{"formula": "CdBeGe₂Sb₄", "sg": "I4̄, no. 82", "xc": "SevenNet-0 (machine-learned potential)", "formation energy from the elements [eV atom⁻¹]": 0.06}
{"formula": "BiSbTe₃", "sg": "Pmn2₁, no. 31", "xc": "SevenNet-0+D3(BJ) (machine-learned potential)", "formation energy from the elements [eV atom⁻¹]": -0.14}
{"formula": "Y3ScPt4", "sg": "P4/mmm", "xc": "vdW-DF-cx", "formation energy from the elements [eV atom⁻¹]": -1.23}
{"formula": "WMo₃V₄", "sg": "Fmmm, no. 69", "xc": "optB86b-vdW", "remark": "doubtful: it includes the strain energy of another functional's geometry", "formation energy from the elements [eV atom⁻¹]": -0.09}
{"formula": "SnSc₂Te", "sg": "R3m, no. 160", "xc": "PBEsol", "formation energy from the elements [eV atom⁻¹]": -0.84}
{"formula": "ReSSe", "sg": "F4̄3m, no. 216", "xc": "rev-vdW-DF2", "formation energy from the elements [eV atom⁻¹]": -0.56}
{"formula": "Pb₂Pt₂Al₄CaSr", "sg": "Amm2, no. 38", "xc": "LDA", "formation energy from the elements [eV atom⁻¹]": -0.67}
{"formula": "ScNbO4", "sg": "Pnc2", "xc": "r2SCAN+D3(BJ)-ATM", "formation energy from the elements [eV atom⁻¹]": -3.37}
{"formula": "Sc2Ni2GeSi", "sg": "P-6m2", "xc": "r2SCAN", "formation energy from the elements [eV atom⁻¹]": -0.81}
{"formula": "Bi₂In₃", "sg": "P3̄m1, no. 164", "xc": "SOGGA11", "formation energy from the elements [eV atom⁻¹]": 0.01}
{"formula": "Lu₂La₄O₉", "sg": "P3̄m1, no. 164", "xc": "PBEsol", "formation energy from the elements [eV atom⁻¹]": -3.45}
{"formula": "SnCdS2", "sg": "R-3m", "xc": "MACE-MPA-0 (machine-learned potential)", "formation energy from the elements [eV atom⁻¹]": -0.45}
{"formula": "ZnHgCd₂Te₄", "sg": "P4̄m2, no. 115", "xc": "PBEsol", "formation energy from the elements [eV atom⁻¹]": -0.31}
{"formula": "NbTa₂Si₆", "sg": "C222, no. 21", "xc": "LDA", "formation energy from the elements [eV atom⁻¹]": -0.59}
{"formula": "CuIr₂Hf", "sg": "P4/mmm, no. 123", "xc": "MACE-MPA-0 (machine-learned potential)", "formation energy from the elements [eV atom⁻¹]": -0.64}
{"formula": "TiRhAs", "sg": "F-43m", "xc": "RPA@r2SCAN", "formation energy from the elements [eV atom⁻¹]": -0.92}
{"formula": "Ga₂K₂S₂TeSe", "sg": "Pm, no. 6", "xc": "PET-MAD-S 1.6 (machine-learned potential)", "formation energy from the elements [eV atom⁻¹]": -0.93}
{"formula": "NiRhMo₂", "sg": "Pmmm, no. 47", "xc": "BEEF-vdW", "formation energy from the elements [eV atom⁻¹]": -0.07}
{"formula": "Al₂Cr₃Ti", "sg": "P4/mmm, no. 123", "xc": "PBEsol", "formation energy from the elements [eV atom⁻¹]": 0.05}
{"formula": "YAl3N4", "sg": "I-42m", "xc": "SevenNet-l3i5 (machine-learned potential)", "formation energy from the elements [eV atom⁻¹]": -1.31}
{"formula": "InSc₃S₆", "sg": "R3, no. 146", "xc": "MACE-MPA-0 (machine-learned potential)", "formation energy from the elements [eV atom⁻¹]": -1.53}
{"formula": "Hg3Ga3Te2SeI3", "sg": "P31m", "xc": "rVV10", "formation energy from the elements [eV atom⁻¹]": -0.41}
{"formula": "W₃Ta₃N₄", "sg": "P4mm, no. 99", "xc": "PBEsol", "formation energy from the elements [eV atom⁻¹]": -0.79}
{"formula": "Sr2In2O5", "sg": "I-42m", "xc": "r2SCAN", "formation energy from the elements [eV atom⁻¹]": -2.27}